First-principles data

SrSi6 (space group Cmcm, no. 63) / r²SCAN / electron phonon coupling lambda: 0.47 / three lowest branches share of lambda: 25 % / superconducting temperature: 0.99 K / superconducting temperature anisotropic: 1.2 K / superconducting temperature by McMillan's formula: 1.2 K / superconducting temperature by Allen and Dynes formula: 1.3 K
MgCdGe2As4 (space group I-4), electrons / r2SCAN + spin-orbit coupling / Seebeck coefficient at 300 K (doping 1e+18 per cm³): -167 μV/K / Seebeck coefficient at 300 K (doping 1e+19 per cm³): -53 μV/K / Seebeck coefficient at 300 K (doping 1e+20 per cm³): -60 μV/K
HfCoAs (space group Pnma, no. 62), conduction-band electrons / r2SCAN + spin-orbit coupling (remark: The undoped crystal's own electrons and holes change the coefficient by 10 μV/K or more up to 10²⁰ per cm³ at 300 K, up to 10²¹ at 600 K and up to 10²¹ at 900 K, and the second set's often at heavier doping and lower temperature too. Those values hang on the overlap, and on giving electrons and holes the same relaxation time. r2SCAN can close a real gap. HSE06 gives these bands no gap) / Seebeck coefficient at 900 K (doping 1e+18 per cm³): -44 μV/K / Seebeck coefficient at 900 K (doping 1e+19 per cm³): -44 μV/K / Seebeck coefficient at 900 K (doping 1e+20 per cm³): -49 μV/K / Seebeck coefficient at 900 K (doping 1e+21 per cm³): -75 μV/K
RbCdBr3 (space group Pnma, no. 62) / HSE / electronic permittivity: 3.36 / refractive index: 1.83 / birefringence: 0.047 / reflectance below the gap: 0.086 / electronic polarisability: 16.2 Å³ per formula unit
NiSO4·H2O (space group C2/c) / r2SCAN+U and HSE06 / highest polar longitudinal frequency: 3329 cm-1
RhPTe (space group Pbca), at 300 K / r²SCAN / lattice thermal conductivity: 20 W/(m K) / isotopically pure lattice thermal conductivity: 21 W/(m K) / lattice thermal conductivity in 100 nm grains: 9.2 W/(m K) / lattice thermal diffusivity: 10 mm²/s / isochoric heat capacity: 1.96 MJ/(m³ K) / heat capacity weighted anharmonic linewidth percent of frequency: 0.28
Sr3As4 (space group Fdd2, no. 43), conduction-band electrons / r2SCAN + spin-orbit coupling (remark: The undoped crystal's own electrons and holes change the coefficient by 10 μV/K or more up to 10¹⁹ per cm³ at 900 K, and the second set's often at heavier doping and lower temperature too. Those values hang on the gap, and on giving electrons and holes the same relaxation time. r2SCAN usually makes a gap too narrow. HSE06 gives these bands a gap of 1.12 eV) / Seebeck coefficient at 300 K (doping 1e+18 per cm³): -476 μV/K / Seebeck coefficient at 300 K (doping 1e+19 per cm³): -290 μV/K / Seebeck coefficient at 300 K (doping 1e+20 per cm³): -138 μV/K / Seebeck coefficient at 300 K (doping 1e+21 per cm³): -42 μV/K
Sr2NCl (space group R-3m, no. 166), conduction-band electrons / HSE06 + spin-orbit coupling / highest power factor over relaxation time (300 K): 11 ×10¹⁰ W/(m K² s) / highest power factor over relaxation time (600 K): 35 ×10¹⁰ W/(m K² s) / highest power factor over relaxation time (900 K): 65 ×10¹⁰ W/(m K² s)